Within r2SCAN+D3(BJ), Sn2S3Se (space group Pmc21) (+2.4% uniaxial strain along [010]) (remark: doubtful) is found to have a hole mass (harmonic mean over directions) of 0.686 m_e.